Calculated properties

1L-GeH/1L-BiOBr by HSE06 with r²SCAN's spin-orbit shift -> calculated band gap Eg of BiOBr 3.083 eV, calculated band gap Eg of GeH 1.952 eV
1L-WTe2/1L-MoS2 by HSE06 with r²SCAN's spin-orbit shift -> calculated band gap Eg of MoS2 2.074 eV, calculated band gap Eg of WTe2 1.139 eV